GGA-PBE predicts that CsCrBr2Cl2 (C2/c, monoclinic) has a crystal density of 2.79 g/cm^3, an energy above the convex hull of competing phases of 42 meV/atom and an atomization energy per atom of 3.06 eV per atom.

r2SCAN+U+rVV10 gives SrCrTeO6 (C2, monoclinic) a magnetization M of 0.00 μ_B/atom.

r²SCAN gives ScNi2B2 (scandium nickel boride) (C2/c, monoclinic) a crystal density of 5.56 g/cm^3, an energy above the convex hull of competing phases of 50 meV/atom, an atomization energy per atom of 5.72 eV per atom and a D(EF) of 0.53 per eV per atom.

r2SCAN+U fit to orders, Monte Carlo predicts that BaFe2O4 (barium iron oxide) (P-62m, hexagonal) (transition: Néel) has a T_N (fit to magnetic configurations) of 538 K. In the lab, BaFe2O4 (orthorhombic, Cmc21) shows a Néel temperature of 880 K.